We ran harmonic transition-state theory on RPBE//rev-vdW-DF2 on surface decomposition of MoO(OH)Cl2* to MoO2Cl2* + H* on the Si termination of Mo5Si3(110) and found that its log10 of the backward rate constant in s⁻¹ (300 °C, per site at unit coverages) is 6.0.

We ran r2SCAN+rVV10 on the reaction OH(surface) + 1/2 F2(g) → F(surface) + 1/2 O2(g) + 1/2 H2(g) on hydroxylated m-ZrO2 (001) surface, bridging OH density 7.5 nm⁻², following replacement of 5.6 OH nm⁻² by F (1.07 nm² surface cell) (remark: not checked against measurements) and found that its mean reaction energy (from zero up to this coverage) is -0.75 eV.

We ran DFT-r2SCAN on Cl migration by the interstitial mechanism in Ag in Fm-3m (at the highest saddle for diffusion in three dimensions, Cl next to 4 Ag) (remark: rough, from a coarse k-mesh) and found that its relaxation volume is 34.2 Å³.

We ran rev-vdW-DF2 on an ordered monolayer of C6H6O (R-OH → RO* + ½ H2, R = phenyl) on bare TiN(100) (3.2 molecules per nm², 2 per cell) (remark: this kind of calculation missed its lab check; such changes were mostly too negative; a ring has leant over, and binds through its carbons) and found that its change in work function on coating is 0.88 eV.

We ran rev-vdW-DF2//r2SCAN+rVV10 on the reaction OH* + H2O2 → OOH* + H2O (surface group's replacement) on hydroxylated β-Ga2O3(010), with 5.8 terminal OH and 5.8 bridging OH per nm² (1.37 nm² cell) (remark: not checked against measurements) and found that its activation barrier (from the adsorbed state) is 0.39 eV, its transition-state energy (relative to the separated reactants) is -0.53 eV and its reverse barrier (from the adsorbed products) is 0.25 eV.

We ran RPBE on r2SCAN geometries on interstitial zinc (Zn_i) in trigonal NV2 in #162 (remark: not checked against measurements) and found that its solution energy (against bulk Zn) is 5.16 eV.

We ran HSE06 + transition-state theory with r2SCAN prefactors on H_i defect in amorphous Sn-Zn oxide, cation ratio Sn:Zn = 1:1 (avg. over sites) (remark: a learned potential made the glass; not checked against measurements) and found that its log10 of the lowest-barrier hop's rate per second (charge +1, the proton moves to another O, at 100 °C) is 5.0, its log10 of the lowest-barrier hop's rate per second (charge +1, the proton moves to another O, at 250 °C) is 7.3 and its log10 of the lowest-barrier hop's rate per second (charge +1, the proton moves to another O, at 400 °C) is 8.6.

When the band of the antisymmetric C-H stretch of CH3 bonded to N (2 modes per cell) at the reacting site after the step O-HfCl3* + Me2NNH2 → O-HfCl2(NHNMe2)* + HCl (earlier: HfCl4 binds at O-H and loses Cl as HCl) on (101) surface of α-cristobalite SiO2 with 4.9 Q³ silanols/nm² (cell area 1.6 nm²) is calculated with r2SCAN+rVV10 (remark: the product may have lower forms), the mean length of the stretching bonds is 1.089 Å and the Cartesian force constant between the bond's two atoms (along the bond) is 31.0 eV/Å².